Calculated properties

At the PBE level, Al substituting for Si (site 4 of 4) in TiSiC2 in P3m1 (1 in 12) (remark: doubtful) shows a net spin magnetisation per cell of 0.058 Bohr magnetons and a largest atomic spin magnetic moment of 0.005 Bohr magnetons.
At the WC level, Sr-site In (In<sub>Sr</sub>) in cubic strontium fluoride (substituted fraction x = 1/8) shows a net spin magnetisation per cell of 1 Bohr magnetons and a largest atomic spin magnetic moment of 0.342 Bohr magnetons.